Calculated properties

When defect chalcopyrite CdGa2Te4 (under biaxial strain of +2% in the (100) plane) is calculated with PBEsol, the orientationally averaged effective hole mass (harmonic average) is 0.190 m₀, the strain energy is 3.357 meV atom⁻¹ and the average in-plane normal stress (+ tensile, − compressive) is 0.883 GPa. We ran LDA on PbSb2O6-type CaSb2O6 and found that its orientationally averaged effective hole mass (harmonic average) is 3.073 m₀. When Sc2InAlO6 in R3 is calculated with LDA (remark: doubtful), the orientationally averaged effective hole mass (harmonic average) is 1.725 m₀. When W3MoO12 in Pmm2 (-1.6% biaxial strain in the (001) plane) is calculated with PBE (remark: doubtful), the orientationally averaged effective hole mass (harmonic average) is 1.630 m₀. We ran LDA on Zn6S3SeTe2 in P3m1 and found that its orientationally averaged effective hole mass (harmonic average) is 0.251 m₀. When MgGe3O7 in C2 is calculated with vdW-DF-cx, the orientationally averaged effective hole mass (harmonic average) is 4.008 m₀. When Sr2H2ClBr in P4mm is calculated with PBE, the orientationally averaged effective hole mass (harmonic average) is 0.822 m₀. We ran r2SCAN+rVV10 on Cs2CaH2Cl2 in P4/mmm (remark: doubtful) and found that its orientationally averaged effective hole mass (harmonic average) is 3.443 m₀. When Li3CaMnAs3 in R-3 is calculated with PBE, the orientationally averaged effective hole mass (harmonic average) is 0.792 m₀ and the largest on-site spin moment is 2.190 μ_B. We ran GLLB-SC on AgCuO in Cmcm and found that its orientationally averaged effective hole mass (harmonic average) is 1.034 m₀. We ran PBEsol on RbCaHfNbO6 in F-43m (remark: doubtful) and found that its orientationally averaged effective hole mass (harmonic average) is 1.360 m₀. When a two-dimensional crystal of Bi2Sb4Se6Te3 (biaxial strain ε∥ = -1.2%) is calculated with PBE+D3(BJ), the orientationally averaged effective hole mass (harmonic average) is 1.103 m₀. When SnGeSSe in Pmc21 (+2% biaxial strain in the (001) plane, other dimensions held) is calculated with optB88-vdW, the orientationally averaged effective hole mass (harmonic average) is 0.508 m₀, the strain energy is 4.912 meV atom⁻¹ and the average in-plane normal stress (+ tensile, − compressive) is 1.419 GPa. When Mg7SeSTe5 in Cm is calculated with SCAN, the orientationally averaged effective hole mass (harmonic average) is 0.717 m₀. We ran r2SCAN on defect chalcopyrite ZnGa2S4 (under biaxial strain of -1% in the (001) plane) and found that its orientationally averaged effective hole mass (harmonic average) is 0.482 m₀, its strain energy is 1.097 meV atom⁻¹ and its average in-plane normal stress (+ tensile, − compressive) is -0.756 GPa. We ran PW91 on HfMoO5 in Pm (under biaxial strain of -0.75% in the (001) plane) and found that its orientationally averaged effective hole mass (harmonic average) is 1.929 m₀. We ran PBE on NaLiO in P63/mmc and found that its orientationally averaged effective hole mass (harmonic average) is 1.446 m₀. We ran PBE on Ga3AlO6 in Cm (uniaxially strained by +1.6% along [010]) (remark: doubtful) and found that its orientationally averaged effective hole mass (harmonic average) is 3.760 m₀. When cubic perovskite YAlO3 in Pm-3m (5 GPa) is calculated with r2SCAN, the orientationally averaged effective hole mass (harmonic average) is 0.748 m₀. When Ge4SSe2Te in Pm (+2% (001) biaxial strain, out-of-plane dimension fixed) is calculated with rev-vdW-DF2, the orientationally averaged effective hole mass (harmonic average) is 0.892 m₀, the strain energy is 4.982 meV atom⁻¹ and the average in-plane normal stress (+ tensile, − compressive) is 1.647 GPa. When AlBN2 in Pmm2 (1.5 GPa) is calculated with rVV10, the orientationally averaged effective hole mass (harmonic average) is 1.721 m₀. We ran AM05 on anhydrite (CaSO4) in Cmcm (under biaxial strain of -1.6% in the (001) plane) and found that its orientationally averaged effective hole mass (harmonic average) is 3.279 m₀. When trigonal Se in P3221 (-1.5% uniaxial strain along [11-20]) is calculated with GLLB-SC (remark: doubtful), the orientationally averaged effective hole mass (harmonic average) is 0.400 m₀. In the lab, unstrained Se (trigonal, P3121) shows a hole mass of 1.4 m_e (density-of-states). We ran PBE on Tl2LiInCl6 in P-3m1 and found that its orientationally averaged effective hole mass (harmonic average) is 2.059 m₀. We ran PBEsol on Cu2PbGeS4 in I-4 (+1.2% biaxial strain in the (001) plane) and found that its orientationally averaged effective hole mass (harmonic average) is 0.817 m₀, its strain energy is 1.007 meV atom⁻¹ and its average in-plane normal stress (+ tensile, − compressive) is 0.622 GPa. We ran rev-vdW-DF2 on Mo2Se3Te in P3m1 and found that its orientationally averaged effective hole mass (harmonic average) is 1.263 m₀. We ran r2SCAN on PbSb2O6 in R-3m (3 GPa) and found that its orientationally averaged effective hole mass (harmonic average) is 3.920 m₀. When In3GaSe4 in P3m1 (+1.5% uniaxial strain along [1-100]) is calculated with PBE+D3(BJ) (remark: doubtful: the gap is so narrow that the bands may be inverted), the orientationally averaged effective hole mass (harmonic average) is 0.088 m₀. We ran PBEsol on MgZn5O6 in R3 (under biaxial strain of -1.5% in the (10-10) plane) and found that its orientationally averaged effective hole mass (harmonic average) is 0.585 m₀, its strain energy is 3.017 meV atom⁻¹ and its average in-plane normal stress (+ tensile, − compressive) is -2.515 GPa. We ran PBE+D3(BJ) on GeSi3O8 in C2 (under biaxial strain of +1% in the (001) plane) and found that its orientationally averaged effective hole mass (harmonic average) is 2.463 m₀. We ran PBE on SiC in P3m1 (under biaxial strain of -3% in the (10-10) plane) and found that its orientationally averaged effective hole mass (harmonic average) is 0.564 m₀, its strain energy is 34.82 meV atom⁻¹ and its average in-plane normal stress (+ tensile, − compressive) is -17.67 GPa. In experiments on unstrained SiC (phase not stated), the hole mass is 1 m_e (mean value). When SrTiO3 in Imma (under biaxial strain of -1.6% in the (001) plane) is calculated with PBE (remark: doubtful), the orientationally averaged effective hole mass (harmonic average) is 1.503 m₀.